Calculated properties

RuAl5 (space group P4/mmm, #123) by r²SCAN -> density 4.287 g/cm³, mean NN distance 2.671 Å, cell length a 2.999 Å, lattice parameter c 10.17 Å, average Ru-site bond length (12 nearest neighbors) 2.689 Å
RbClF2 (space group R-3m, #166) by r²SCAN -> density 2.551 g/cm³, mean NN distance 2.110 Å, cell length a 4.649 Å, average Rb-site bond length (6 nearest neighbors) 2.829 Å
PbHg4Se2Te3 (space group I-4m2, #119) by r²SCAN -> density 7.317 g/cm³, mean NN distance 2.792 Å, cell length a 4.600 Å, lattice parameter c 33.25 Å, average Pb-site bond length (4 nearest neighbors) 3.130 Å
Mg3Sn3S2Se4 (space group P-3m1, #164) by r²SCAN -> density 4.883 g/cm³, mean NN distance 2.819 Å, cell length a 3.976 Å, lattice parameter c 20.10 Å, average Mg-site bond length (6 nearest neighbors) 2.726 Å
CuHgAs (space group P63mc, #186) by r²SCAN -> density 8.691 g/cm³, mean NN distance 2.484 Å, cell length a 4.176 Å, lattice parameter c 8.579 Å, average Hg-site bond length (7 nearest neighbors) 2.830 Å
K2CdBr2Cl2 (space group C2/m, #12) by HSE06 -> density 3.183 g/cm³, mean NN distance 2.841 Å, cell length a 14.69 Å, cell parameter along the b axis 4.184 Å, lattice parameter c 8.302 Å, cell angle beta (conventional cell) 120.5 deg
Cs2Ag2TiSe4 (space group C222, #21) by r²SCAN -> density 5.006 g/cm³, mean NN distance 2.750 Å, cell length a 6.273 Å, cell parameter along the b axis 14.33 Å, lattice parameter c 6.239 Å, average Cs-site bond length (18 nearest neighbors) 4.079 Å
PbSi3Ge8 (space group P1) by r²SCAN -> density 5.192 g/cm³, mean NN distance 2.430 Å, cell length a 6.989 Å, cell parameter along the b axis 6.990 Å, lattice parameter c 6.991 Å, average distance d_avg from Pb to the 4 nearest atoms 2.660 Å